HSE gives the Ga–vacancy pair (Vac_{Si}–Ga_{Si}) in c-Si (charge -1, spin 1, about C3v symmetry, nucleus: Si with 3 Si at 2.37 Å, with the most spin, mean of 3 alike) a net spin on the atom (in its Voronoi cell) of 0.390 electrons, a net s spin on the atom (in its PAW sphere) of 0.051 electrons and a net p spin on the atom (in its PAW sphere) of 0.121 electrons.